formula, symmetry, theory, remark, highest phonon wavenumber at q = 0 (without LO–TO splitting) [1/cm]
tetragonal AgSnBi, "I4mm, #107", LDA, without LO-TO splitting, 119
cubic TaMoW2, "Fm-3m, #225", PET-MAD-S 1.6 (machine-learned potential), without LO-TO splitting, 194
triclinic NiTa2F12, "P-1, #2", rVV10, without LO-TO splitting, 701
Pt5Zn3, Cmmm, MACE-MPA-0 (machine-learned potential), without LO-TO splitting, 194
cubic CdY, "Pm-3m, #221", PET-OMat-S (machine-learned potential), without LO-TO splitting, 120
Hf2TaWCr8, P-4m2, PBEsol, without LO-TO splitting, 409
Ga2SnSi3O11, P1, MACE-MPA-0+D3(BJ) (machine-learned potential), without LO-TO splitting, 1060
monoclinic Ta2WMo6, "C2/m, #12", MACE-MPA-0 (machine-learned potential), without LO-TO splitting, 246
Lu3PdNi2, P4/mmm, MACE-MPA-0 (machine-learned potential), without LO-TO splitting, 123
monoclinic ordered AlTeCl0.5Br0.5, "Cm, #8", rVV10, without LO-TO splitting, 490
trigonal Au2Cu7Sn3, "P3m1, #156", SevenNet-0 (machine-learned potential), without LO-TO splitting, 213
V2PdHgS4, P312, PET-MAD-S 1.6 (machine-learned potential), without LO-TO splitting, 486